We ran r2SCAN+rVV10 on the etch reaction ScF3(s) + 3 CH3SH(g) → Sc(SCH3)3(g) + 3 HF(g) of bulk solid ScF3 in Pm-3m and found that its overall reaction energy, normalized per atom removed is 6.56 eV.

We ran ωB97M-V//r2SCAN+rVV10 on the reaction Ga* + 3 F* + 3 Zn(C2H5)2(g) → Ga vacancy + Ga(C2H5)3(g) + 3 ZnF(C2H5)(g) at a top Ga atom (originally bonded to 5 F) on GaF3(01-12) at its fivefold site (2.01 nm² cell) (remark: r2SCAN+rVV10 missed its lab check on which materials etch) and found that its overall reaction energy, normalized per atom removed is 3.76 eV.

We ran HSE06-D3(BJ)//r2SCAN+rVV10 on the reaction Hf* + 4 F* + THF(g) → Hf vacancy + HfF4(THF)(g) at a top Hf atom (originally bonded to 6 F; already out on the surface, 6.3 Å from its lattice site) on fluorinated monoclinic HfO2(-111) surface at a F coverage of 18.3 nm⁻² (rebuilt surface structure, A_cell = 1.31 nm²) (remark: not checked against measurements; the surface has many rebuilt forms, and lower ones may exist; the surface is metastable, as it has a lower form) and found that its overall reaction energy, normalized per atom removed is 1.49 eV.